First-principles data

r2SCAN gives a neutral vacant niobium site (Va_{Nb}) in Co2IrNb [P4/mmm] (32-atom host supercell) a near-Fermi-level density of states (DOS, window half-width ≈ 0.4 eV) of 0.938 states/eV per atom.